First-principles data

r2SCAN run on InCu8Mg3 (space group R3m, no. 160) finished: mean Bader atomic volume of magnesium = 6.1 Å3, mean Bader atomic volume of copper = 16.4 Å3, mean Bader atomic volume of indium = 20.4 Å3
r2SCAN+rVV10 run on CdZnSn2Sb4 (space group I-4) finished: mean Bader atomic volume of cadmium = 26.1 Å3, mean Bader atomic volume of zinc = 19.2 Å3, mean Bader atomic volume of tin = 30.6 Å3, mean Bader atomic volume of antimony = 38.8 Å3